Calculated properties

Task: estimate the r2SCAN result for a free-standing (110) slab, 0.68 nm thick, of moly disilicide (MoSi$_2$) (I4/mmm) (3 layers of atoms, upper face decorated with ordered nitrogen adatoms at an areal density of 5.6 nm⁻²).
Answer: adsorption height of N relative to the highest film atom 0.92 Å and shortest N–Si adsorbate–substrate distance 1.72 Å

Q: What does r2SCAN give for a free-standing 0.77 nm thick (100) film of NiSi (Pnma) (12 atomic layers, both faces Si-terminated and cut 0.87 Å above the next Ni layer, with 5.4 N atoms/nm² adsorbed in an ordered layer on the top face) (remark: partly reconstructed from the ideal cut)?
A: The adsorption height of N relative to the highest film atom is 0.36 Å, the shortest N–Si adsorbate–substrate distance is 1.79 Å and the shortest N–Ni adsorbate–substrate distance is 1.96 Å.

Task: estimate the r2SCAN result for a free-standing (110) slab, 1.82 nm thick, of nickel monoaluminide (NiAl) (Pm$\bar{3}$m) (9 layers of atoms, upper face decorated with ordered nitrogen adatoms at an areal density of 8.6 nm⁻²) (remark: the adsorbed layer is unstable against desorbing as molecules).
Answer: adsorption height of N relative to the highest film atom 0.61 Å, shortest N–Al adsorbate–substrate distance 1.78 Å and shortest N–Ni adsorbate–substrate distance 1.79 Å

Q: What does r2SCAN give for a free-standing 1.18 nm thick (111) film of Al3Sc (Pm-3m) (5 atomic layers, with 3.5 N atoms/nm² adsorbed in an ordered layer on the top face)?
A: The adsorption height of N relative to the highest film atom is 0.66 Å, the shortest N–Al adsorbate–substrate distance is 1.82 Å and the shortest N–Sc adsorbate–substrate distance is 1.98 Å.

Task: estimate the r2SCAN result for a free-standing (110) slab, 1.06 nm thick, of IrAl (Pm$\bar{3}$m) (5 layers of atoms, upper face decorated with ordered nitrogen adatoms at an areal density of 7.9 nm⁻²) (remark: the adsorbed layer is unstable against desorbing as molecules).
Answer: adsorption height of N relative to the highest film atom 0.73 Å, shortest N–Al adsorbate–substrate distance 1.83 Å and shortest N–Ir adsorbate–substrate distance 1.97 Å

Q: What does r2SCAN give for a free-standing (100) slab, 0.66 nm thick, of cobalt monosilicide (CoSi) (P2$_1$3) (thickness 12 atomic layers, each face terminated by Co and Si and cut 0.87 Å above the subsurface Co/Si layer, ordered N adatoms on the top face only, areal density 5.2 nm⁻²) (remark: magnetic here, unlike the bulk, perhaps spuriously)?
A: The adsorption height of N relative to the highest film atom is 0.52 Å, the shortest N–Si adsorbate–substrate distance is 1.70 Å and the shortest N–Co adsorbate–substrate distance is 2.07 Å.

Task: estimate the r2SCAN result for a free-standing (110) slab, 1.9 nm thick, of ruthenium monoaluminide (RuAl) (Pm$\bar{3}$m) (9 layers of atoms, upper face decorated with ordered nitrogen adatoms at an areal density of 7.9 nm⁻²).
Answer: adsorption height of N relative to the highest film atom 1.00 Å, shortest N–Al adsorbate–substrate distance 1.89 Å and shortest N–Ru adsorbate–substrate distance 1.92 Å

Q: What does r2SCAN give for a free-standing (100) slab, 0.77 nm thick, of iridium (Ir) (Fm$\bar{3}$m) (4 layers of atoms, upper face decorated with ordered nitrogen adatoms at an areal density of 6.7 nm⁻²)?
A: The adsorption height of N relative to the highest film atom is 0.81 Å and the shortest N–Ir adsorbate–substrate distance is 2.09 Å.